Calculated properties

When Sc<sub>5</sub>Rh<sub>4</sub>Al (space group P4/mmm, No. 123) is calculated with r2SCAN meta-GGA, the maximum ρλ over the transport axes is 28.0 ×10⁻¹⁶ Ω m².
When MnNiCu2 (space group I-4m2) is calculated with r2SCAN meta-GGA, the maximum ρλ over the transport axes is 11.2 ×10⁻¹⁶ Ω m² and the degree of transport spin polarisation is 52 %.
We ran r2SCAN meta-GGA on Y4Ag2In5 (space group P2/m) and found that its maximum ρλ over the transport axes is 22.9 ×10⁻¹⁶ Ω m².
We ran r2SCAN meta-GGA on Lu<sub>2</sub>CoB<sub>6</sub> (space group Pbam, No. 55) and found that its maximum ρλ over the transport axes is 62.6 ×10⁻¹⁶ Ω m² and its degree of transport spin polarisation is 62 %.
We ran r2SCAN meta-GGA on Ti<sub>2</sub>Si (space group P6<sub>3</sub>/mmc, No. 194) and found that its maximum ρλ over the transport axes is 227 ×10⁻¹⁶ Ω m².
When Tl<sub>2</sub>CuAuSe<sub>4</sub> (space group I-4, No. 82) is calculated with r²SCAN+rVV10, the maximum ρλ over the transport axes is 915 ×10⁻¹⁶ Ω m².
We ran r2SCAN meta-GGA on Ba<sub>2</sub>AgAu<sub>4</sub>Sn<sub>3</sub> (space group P-4m2, No. 115) and found that its maximum ρλ over the transport axes is 42.8 ×10⁻¹⁶ Ω m².
When Li8Rh4O11 (space group P1) is calculated with r2SCAN meta-GGA, the maximum ρλ over the transport axes is 280 ×10⁻¹⁶ Ω m² and the degree of transport spin polarisation is -100 %.
We ran r2SCAN meta-GGA on La2NiSn3 (space group Pmm2) and found that its maximum ρλ over the transport axes is 47.4 ×10⁻¹⁶ Ω m².
When Tb<sub>2</sub>Pt<sub>9</sub>Ge<sub>3</sub> (space group C2/c, No. 15) is calculated with r2SCAN meta-GGA, the maximum ρλ over the transport axes is 60.3 ×10⁻¹⁶ Ω m².
We ran r2SCAN meta-GGA on CaIr<sub>4</sub>In<sub>2</sub>Sn<sub>4</sub> (space group I-42m, No. 121) and found that its maximum ρλ over the transport axes is 806 ×10⁻¹⁶ Ω m².
We ran r2SCAN meta-GGA on MgTiAu<sub>6</sub> (space group C2/m, No. 12) and found that its maximum ρλ over the transport axes is 31.3 ×10⁻¹⁶ Ω m².
We ran r²SCAN+rVV10 on TiNbTe<sub>4</sub> (space group P2/m, No. 10) and found that its maximum ρλ over the transport axes is 158 ×10⁻¹⁶ Ω m².
When Ni<sub>4</sub>As<sub>3</sub>Se<sub>5</sub> (space group R3, No. 146) is calculated with r2SCAN meta-GGA, the maximum ρλ over the transport axes is 31.7 ×10⁻¹⁶ Ω m² and the degree of transport spin polarisation is -15 %.
When BaMgZn<sub>2</sub> (space group Pnma, No. 62) is calculated with r2SCAN meta-GGA, the maximum ρλ over the transport axes is 34.1 ×10⁻¹⁶ Ω m².
When TaFeRh<sub>2</sub> (space group P4/mmm, No. 123) is calculated with r2SCAN meta-GGA, the maximum ρλ over the transport axes is 14.5 ×10⁻¹⁶ Ω m² and the degree of transport spin polarisation is -43 %.
When Ba<sub>2</sub>SiS (space group Cmcm, No. 63) is calculated with r²SCAN+rVV10, the maximum ρλ over the transport axes is 623 ×10⁻¹⁶ Ω m².
We ran r2SCAN meta-GGA on Pd4Cu3Ag2 (space group C2/m) and found that its maximum ρλ over the transport axes is 12.9 ×10⁻¹⁶ Ω m².
When FeCo<sub>4</sub> (space group C2/m, No. 12) is calculated with r2SCAN meta-GGA, the maximum ρλ over the transport axes is 7.38 ×10⁻¹⁶ Ω m² and the degree of transport spin polarisation is 57 %.
We ran r2SCAN meta-GGA on Os2B3 (space group P63/mmc) and found that its maximum ρλ over the transport axes is 23.6 ×10⁻¹⁶ Ω m².
We ran r²SCAN+rVV10 on BaCoGa (space group P4/nmm, No. 129) and found that its maximum ρλ over the transport axes is 50.3 ×10⁻¹⁶ Ω m² and its degree of transport spin polarisation is 17 %.
We ran r2SCAN meta-GGA on YMg<sub>5</sub>Pd<sub>6</sub> (space group P2/m, No. 10) and found that its maximum ρλ over the transport axes is 15.9 ×10⁻¹⁶ Ω m².
When NpTe2 (space group P4/nmm) is calculated with r²SCAN+rVV10, the maximum ρλ over the transport axes is 520 ×10⁻¹⁶ Ω m² and the degree of transport spin polarisation is -22 %.
We ran r2SCAN meta-GGA on ScRuSb (space group P-62m, No. 189) and found that its maximum ρλ over the transport axes is 89.2 ×10⁻¹⁶ Ω m².
We ran r2SCAN meta-GGA on Ti<sub>4</sub>TaIn (space group C2/m, No. 12) and found that its maximum ρλ over the transport axes is 26.9 ×10⁻¹⁶ Ω m².
We ran r2SCAN meta-GGA on La<sub>2</sub>Pt<sub>4</sub>SnGe<sub>3</sub> (space group P-4m2, No. 115) and found that its maximum ρλ over the transport axes is 28.7 ×10⁻¹⁶ Ω m².
When Cs<sub>3</sub>Rb<sub>2</sub>UO<sub>6</sub> (space group C2/m, No. 12) is calculated with r2SCAN meta-GGA, the maximum ρλ over the transport axes is 747 ×10⁻¹⁶ Ω m² and the degree of transport spin polarisation is -100 %.
When Pd<sub>9</sub>CuSb<sub>2</sub> (space group P4/mmm, No. 123) is calculated with r2SCAN meta-GGA, the maximum ρλ over the transport axes is 19.9 ×10⁻¹⁶ Ω m².
When Ba<sub>7</sub>In<sub>4</sub>Ge<sub>9</sub> (space group Fmm2, No. 42) is calculated with r2SCAN meta-GGA, the maximum ρλ over the transport axes is 91.8 ×10⁻¹⁶ Ω m².
We ran r2SCAN meta-GGA on La<sub>6</sub>RhAg<sub>5</sub> (space group Cmmm, No. 65) and found that its maximum ρλ over the transport axes is 19.1 ×10⁻¹⁶ Ω m².
When Ag<sub>3</sub>Au<sub>4</sub>Ge (space group I4/mmm, No. 139) is calculated with r2SCAN meta-GGA, the maximum ρλ over the transport axes is 16.8 ×10⁻¹⁶ Ω m².
When Mg<sub>2</sub>PdZn<sub>2</sub> (space group C2/c, No. 15) is calculated with r2SCAN meta-GGA, the maximum ρλ over the transport axes is 15.1 ×10⁻¹⁶ Ω m².